Calculated properties

compound, system, method, remark, result
reaction HCOOH* → HCO* + OH* on Ru(0001) precovered with 1.3 PhEt per nm², "1.59 nm² cell, PhEt: ethylbenzene", r2SCAN+rVV10//rev-vdW-DF2, the same calculation in rev-vdW-DF2 missed its lab check on clean surfaces' barriers; any barrier to entering the layer is left out, energy of the transition state relative to the gas-phase reactant -0.76 eV
HCOOH* → HCOO* + H* on Mo(110) precovered with 2.7 CH2CHCH2/nm², surface cell area 1.12 nm², RPBE//rev-vdW-DF2, "the barrier may be too high, as the path starts above the reactants' lowest state; any barrier to entering the layer is left out", energy of the transition state relative to the gas-phase reactant 0.06 eV
SiCl3N(C(CH3)(NCH3))(CH3)* → Me-amd* + SiCl3* on the Co/Si-terminated CoSi(100) surface, "Me-amd: N,N'-dimethylacetamidinate", rev-vdW-DF2, this method missed its lab check; DFT didn't follow the whole path, energy of the transition state relative to the gas-phase reactant -1.07 eV
reaction Rh(EtCp)(cod)* → Rh(cyclo[C(CHCH3)CHCHCHCH])(cod)* + H* on Rh(111) precovered with 1.3 (EtCp) per nm², "1.57 nm² cell, cod: 1,5-cyclooctadiene", r2SCAN+rVV10//rev-vdW-DF2, the same calculation in rev-vdW-DF2 missed its lab check on clean surfaces' barriers; any barrier to entering the layer is left out; the slab's lower magnetic state isn't used, energy of the transition state relative to the gas-phase reactant -1.30 eV
the reaction WOBr4* → WBr4* + O* on W(110), -, optB88-vdW//rev-vdW-DF2, "the same calculation in rev-vdW-DF2 missed its lab check; only an estimate, as no saddle converged; a reactant or product has no intact minimum", energy of the transition state relative to the gas-phase reactant -4.91 eV
SiF3CH3* → CH3* + SiF3* on Si-terminated C54-TiSi2(111), -, RPBE//rev-vdW-DF2, -, energy of the transition state relative to the gas-phase reactant 1.99 eV
surface decomposition of SiH2Cl2* to SiH2Cl* + Cl* on the Si termination of NiSi2(111), -, RPBE//rev-vdW-DF2, -, energy of the transition state relative to the gas-phase reactant 1.04 eV
the reaction CH3Cl* → CH3* + Cl* on Al/Ir-terminated IrAl(110), -, RPBE//rev-vdW-DF2, -, energy of the transition state relative to the gas-phase reactant 1.07 eV
iodine transfer from adsorbed SiHI3 to the Si-terminated (10-11) surface of hexagonal MoSi2 to form adsorbed SiHI2, -, RPBE//rev-vdW-DF2, the saddle is mainly another motion than the bond's breaking; further bonds break past the saddle, energy of the transition state relative to the gas-phase reactant 0.70 eV
the reaction Cu(hfac)2* → Cu(hfac)* + hfac* on Al-terminated θ-CuAl2(001) precovered with 1.1 hfac per nm², "1.83 nm² cell, hfac: hexafluoroacetylacetonate", r2SCAN+rVV10//rev-vdW-DF2, "the same calculation in rev-vdW-DF2 missed its lab check on clean surfaces' barriers; the layer rearranges into a higher form than its reference, and a lower one may exist; only an estimate, as no saddle converged", "energy of the transition state relative to the gas-phase reactant -6.17 eV; energy of the transition state less that on the clean surface, both relative to the gas -0.21 eV"
the reaction CH3C(CH2)CH3* → CH3C(CH)CH3* + H* on Al-terminated Al3Ti(110), -, RPBE//rev-vdW-DF2, the surface itself rearranges, energy of the transition state relative to the gas-phase reactant 1.71 eV
surface reaction CH3NH2(ads) → CH2NH2(ads) + H(ads) on ScSi(010) with mixed Sc/Si termination (c < a < b), -, optB88-vdW//rev-vdW-DF2, the same calculation in rev-vdW-DF2 missed its lab check, energy of the transition state relative to the gas-phase reactant 0.00 eV
reaction HMe-amd* → Me-amd* + H* on Al/Rh-terminated RhAl(110), "HMe-amd: N,N'-dimethylacetamidine, Me-amd: N,N'-dimethylacetamidinate", RPBE//rev-vdW-DF2, -, energy of the transition state relative to the gas-phase reactant 0.40 eV
the reaction CH3CH2CH2CH3* → CH3CH2CH2CH2* + H* on Ni/Si-terminated NiSi(111), -, RPBE//rev-vdW-DF2, -, energy of the transition state relative to the gas-phase reactant 1.71 eV
dissociation AlH2(Me-amd)* → AlH2* + Me-amd* on the Ir(111) surface, "Me-amd: N,N'-dimethylacetamidinate", rev-vdW-DF2, this method missed its lab check, energy of the transition state relative to the gas-phase reactant -3.51 eV
reaction SiH2I2* → SiH2I* + I* on Si-terminated PtSi(011) (axes b < a < c) precovered with 6.3 Cl per nm², surface cell area 1.58 nm², rev-vdW-DF2, "this method missed its lab check on clean surfaces' barriers; the barrier may be too high, as the path starts above the reactants' lowest state; the layer rearranges into a higher form than its reference, and a lower one may exist", energy of the transition state relative to the gas-phase reactant 1.09 eV